First-principles data

Formula	Space group	Case	measured	Theory	Remark	Result
rhombohedral NiCuH6 (nickel copper hydride)	R-3, no. 148	-	-	r2SCAN	-	N(E) within ~0.2 eV of EF 0.138 states/eV per atom
rhombohedral Pt3CuGe6 (platinum copper germanide)	R-3m, no. 166	+2% uniaxial strain parallel to [0001]	-	r2SCAN	-	average lateral strain -0.657 %
orthorhombic SnSeTe	I2_12_12_1, no. 24	-	-	r2SCAN	-	theoretical VBM–CBM gap 1.3 eV
trigonal Pb3Ge3S2Se4	P-3m1, no. 164	-	-	PBEsol	-	volume 24 A^3/atom
hexagonal Pd-Ga compound Pd3Ga	P6_3/mmc, no. 194	using the Pd3Al cell parameters	-	PBEsol	-	N(E) within ~0.2 eV of EF 0.882 states/eV per atom
La2Pd3CuGa4	P-4m2	-	-	PBEsol	-	volume 19 A^3/atom
monoclinic Ta2Se3 (tantalum selenide)	P2_1/m, no. 11	(001) in-plane biaxial strain of -1.5%	-	HSE06	-	N(E) within ~0.2 eV of EF 0.295 states/eV per atom; strain energy per atom 3.988 meV/atom; mean biaxial stress (tension positive) -2.364 GPa
tetragonal Pu-Al compound Pu3Al	P4mm, no. 99	-	-	PBEsol	-	volume 20 A^3/atom
ferroelectric lithium tantalate	-	-1% uniaxial strain parallel to [1-100]	unstrained LiTaO3 (R3c): refractive index 2.175 (single crystal, at 589 nm)	HSE06+BSE	-	ground-state direct-exciton binding energy 0.517 eV; refractive index at 589 nm including excitonic effects 2.294
tetragonal Sc-Mn-Pt compound ScMnPt2	P4/mmm, no. 123	-	-	PBEsol	doubtful	spin-orbit-induced magnetic anisotropy energy (positive for an easy axis) 0.437 meV/atom; E_MCA/V (easy axis positive) 4.563 MJ/m³
orthorhombic ordered MnAl1.5Ga1.5	C222, no. 21	(001) in-plane biaxial strain of -1.2%	-	PET-OMat-S (machine-learned potential)	-	strain energy per atom 3.005 meV/atom; mean biaxial stress (tension positive) -2.727 GPa
triclinic C6H3F5O3Se	P-1, no. 2	pressurized to 0.5 GPa	-	r2SCAN+D3(BJ)	doubtful: two programs disagree under rVV10	unit-cell parameter b 5.101 Å; c-axis lattice parameter 16.90 Å
rhombohedral ordered Al0.5In0.5Se	R3m, no. 160	-	-	PET-OMAD-S (machine-learned potential)	-	volume 23 A^3/atom
triclinic C13H12N2O2	P-1, no. 2	(001) in-plane biaxial strain of +2.4%	-	HSE06+D3	doubtful: a label or description may not fit the structure that was computed	maximum first-shell bond length around carbon 1.517 Å
rhombohedral Ca2NiPdO6 (calcium nickel palladium oxide)	R3, no. 146	-	-	r2SCAN	-	theoretical direct gap Eg,dir 1.336 eV
triclinic Ag3Te6BrCl2	P1, no. 1	pressurized to 1.5 GPa	-	LDA	doubtful: the average over energy may be far from the value at the Fermi level itself, and can even change the other way	N(E) within ~0.4 eV of EF 0.252 states/eV per atom